Simulation summary

## WMoO6 (No. 31), 2D slab, 2 layers thick
HSE06@PBE results
calculated min. direct gap: 3.603 eV

## In2O3(100) slab (No. 12), 6.4 Å thick film
r2SCAN+D3(BJ) results
calculated min. direct gap: 1.568 eV
lab value: bulk In2O3 (cubic, Ia-3): band gap 2.8 eV